formula & symmetry & system & functional & density of states within about 0.4 eV of the Fermi level [states/eV per atom] \\
\hline
Y$_{6}$Te$_{3}$Se$_{2}$ & C2/m & - & HSE06 & 0.471 \\
Au2CuSn & R3m & Zn substituting for Au (11-fold site), 12.5% Zn & TM & 0.347 \\